Lu₃Pb₇ [No. 65]; PET-OMat-S (machine-learned potential); shear modulus (Hill average): 21.69 GPa; Young's modulus (Hill average): 56.94 GPa; Poisson's ratio (Hill average): 0.313; longitudinal speed of sound in a polycrystal: 2.625 km/s; transverse speed of sound in a polycrystal: 1.370 km/s; elastic Debye temperature: 149.6 K
AsGe₂PRb₂ [No. 156]; DFT-r2SCAN; shear modulus (Hill average): 23.82 GPa; Young's modulus (Hill average): 58.72 GPa; elastic constant C11: 71.96 GPa; elastic constant C12: 23.39 GPa; elastic constant C13: 18.61 GPa
Cr3Al4Ga4 [Cm]; PET-OMat-S (machine-learned potential); shear modulus (Hill average): 68.19 GPa; Young's modulus (Hill average): 173.7 GPa; Poisson's ratio (Hill average): 0.274; longitudinal speed of sound in a polycrystal: 6.151 km/s; transverse speed of sound in a polycrystal: 3.434 km/s; elastic Debye temperature: 470.4 K
Ga₂HfZr [No. 5]; PET-MAD-S 1.6 (machine-learned potential); shear modulus (Hill average): 71.61 GPa; Young's modulus (Hill average): 177.8 GPa; highest zone-centre vibration of the computed cell: 244.8 cm⁻¹; energy relative to the I-4m2 order: 2.217 meV/atom; Poisson's ratio (Hill average): 0.241; longitudinal speed of sound in a polycrystal: 4.825 km/s
ClF₃PdRb₂ [No. 38]; DFT-r2SCAN; shear modulus (Hill average): 10.78 GPa; Young's modulus (Hill average): 27.52 GPa; Poisson's ratio (Hill average): 0.277; longitudinal speed of sound in a polycrystal: 2.984 km/s; transverse speed of sound in a polycrystal: 1.657 km/s
Mn2CoMg [F-43m]; MACE-MPA-0 (machine-learned potential) (remark: not the ground state); shear modulus (Hill average): 44.94 GPa; Young's modulus (Hill average): 118.2 GPa; elastic constant C11: 130.9 GPa; elastic constant C12: 93.84 GPa; elastic constant C44: 80.09 GPa; Poisson's ratio (Hill average): 0.315
Pb₇S₆Se₂Sn [No. 12]; PET-OMAD-S (machine-learned potential); shear modulus (Hill average): 25.14 GPa; Young's modulus (Hill average): 65.00 GPa; Poisson's ratio (Hill average): 0.293; longitudinal speed of sound in a polycrystal: 3.354 km/s; transverse speed of sound in a polycrystal: 1.815 km/s; elastic Debye temperature: 203.3 K
LiAu2Al [Fm-3m]; PET-OMAD-S (machine-learned potential); shear modulus (Hill average): 36.05 GPa; Young's modulus (Hill average): 96.83 GPa; elastic constant C11: 124.5 GPa; elastic constant C12: 91.83 GPa; elastic constant C44: 60.75 GPa; Poisson's ratio (Hill average): 0.343
Hf₂KLaO₆ [No. 123], at the lattice parameters of KLaTi₂O₆; DFT-r2SCAN; shear modulus (Hill average): 118.0 GPa; Young's modulus (Hill average): 314.8 GPa; elastic constant C11: 555.9 GPa; elastic constant C12: 152.0 GPa; elastic constant C13: 196.1 GPa
C₂FeY [No. 129]; PET-OMat-S (machine-learned potential); shear modulus (Hill average): 88.13 GPa; Young's modulus (Hill average): 224.8 GPa; elastic constant C11: 285.7 GPa; elastic constant C12: 121.2 GPa; elastic constant C13: 97.92 GPa; elastic constant C33: 298.4 GPa
HgN₂V₃ [No. 194]; SevenNet-0 (machine-learned potential); shear modulus (Hill average): 20.49 GPa; Young's modulus (Hill average): 59.16 GPa; elastic constant C11: 231.3 GPa; elastic constant C12: 207.8 GPa; elastic constant C13: 131.0 GPa; elastic constant C33: 206.4 GPa
Hf₃Nb₃Pt₂ [No. 25], at the lattice parameters of Ta₃Nb₃Pt₂; PET-OMat-S (machine-learned potential); shear modulus (Hill average): 80.28 GPa; Young's modulus (Hill average): 213.7 GPa; Poisson's ratio (Hill average): 0.331; longitudinal speed of sound in a polycrystal: 4.719 km/s; transverse speed of sound in a polycrystal: 2.372 km/s; elastic Debye temperature: 304.9 K
B₂Ni₃Pt₂ [No. 12]; MACE-MPA-0 (machine-learned potential); shear modulus (Hill average): 62.47 GPa; Young's modulus (Hill average): 171.6 GPa; Poisson's ratio (Hill average): 0.373; longitudinal speed of sound in a polycrystal: 4.875 km/s; transverse speed of sound in a polycrystal: 2.191 km/s; elastic Debye temperature: 333.7 K
Al₄AsGa₂P₅ [No. 156]; PET-OMAD-S (machine-learned potential); shear modulus (Hill average): 42.01 GPa; Young's modulus (Hill average): 107.0 GPa; elastic constant C11: 143.0 GPa; elastic constant C12: 50.61 GPa; elastic constant C13: 41.54 GPa; elastic constant C33: 152.9 GPa
Ca₆Cl₆O₂S [No. 162]; SevenNet-l3i5+D3(BJ) (machine-learned potential); shear modulus (Hill average): 14.66 GPa; Young's modulus (Hill average): 38.11 GPa; elastic constant C11: 69.86 GPa; elastic constant C12: 30.24 GPa; elastic constant C13: 15.39 GPa; elastic constant C33: 40.45 GPa
Al₂MgO₆Sn [No. 164]; SevenNet-0 (machine-learned potential); shear modulus (Hill average): 41.96 GPa; Young's modulus (Hill average): 102.1 GPa; elastic constant C11: 246.7 GPa; elastic constant C12: 88.90 GPa; elastic constant C13: 14.20 GPa; elastic constant C33: 38.32 GPa